DFT results

Task: estimate the r2SCAN+rVV10 result for tetragonal (P42/nmc) HfO2 with V on 12.5% of the cation sites and compensating vacancies on 3.12% of the cation sites (stress-free, one quasi-random Hf27V4O64 cell) (remark: the tetragonal cell is distorted, and is tetragonal only on average).
Answer: effective CN of V 4.2, average bond length l_av of V 1.762 angstrom, effective CN of Hf 6.4, average bond length l_av of Hf 2.120 angstrom, effective CN of O 2.8 and average bond length l_av of O 2.037 angstrom

Q: What does r2SCAN+rVV10 give for non-polar orthorhombic (Pbcn) HfO2 with V on 6.25% of the cation sites and N on 3.12% of the anion sites (stress-free, one quasi-random Hf30V2O62N2 cell)?
A: The effective CN of V is 4.2, the average bond length l_av of V is 1.836 angstrom, the effective CN of Hf is 5.8, the average bond length l_av of Hf is 2.079 angstrom, the effective CN of O is 2.9 and the average bond length l_av of O is 2.069 angstrom.

Q: What does r2SCAN+rVV10 give for V,N-codoped t-Hf₀.₅Zr₀.₅O₂ (P42/nmc) with 12.5% V on the cation sublattice and 6.25% N on the anion sublattice (fully relaxed, single Hf₁₄Zr₁₄V₄O₆₀N₄ SQS) (remark: the tetragonal cell is distorted, and is tetragonal only on average)?
A: The effective CN of V is 4.0, the average bond length l_av of V is 1.795 angstrom, the effective CN of Hf is 6.2, the average bond length l_av of Hf is 2.117 angstrom, the effective CN of Zr is 6.4 and the average bond length l_av of Zr is 2.141 angstrom.